the reaction CC(CF3)O* → CF3CO* + C* on Ru(0001) by rev-vdW-DF2 (remark: this method missed its lab check) → ETS − EIS, with the adsorbed reactant as initial state 0.58 eV
amorphous In-Ga-Zn oxide (In:Ga:Zn = 2:2:1), O atom (neighbours In at 2.11 Å (which has 6 O), In at 2.16 Å (6 O), In at 2.27 Å (6 O), In at 2.39 Å (6 O)), defect-free, quenched sample 3, 1 eV broadening, energy scale calibrated to ZnO's measured peak by LAK with a full core hole on r2SCAN geometries (remark: not checked against measurements; a learned potential made the glass) → X-ray absorption cross-section σ at O K-edge peak 1 of 3 1.09 Mb, O K-edge absorption cross section at the 2nd of 3 peaks 0.81 Mb, oxygen K-edge X-ray absorption cross section at peak 3 of 3 0.36 Mb
transition state in the aqueous cleavage of the Ga-O bond of Ga(OH)2(H2O)-OSn(OH)3 (a cluster model of an oxide of In, Ga, Zn or Sn, such as IGZO or ITO) by acid hydrolysis with H3O⁺, 3 further explicit waters, etchant at 1 mol/L, hydrolysis; at this point: Ga-O breaks by B3LYP-D4/C-PCM → Ga-O bond distance (bond to the leaving group) 2.741 Å, imag. freq. (abs. value) 55 1/cm
gas-phase dissociation PhCOOH → Ph + HOCO, parent molecule: benzoic acid by PBE0-D3(BJ)//ωB97X-D3(BJ) (remark: not checked against measurements) → bond dissociation energy at 0 K 4.54 eV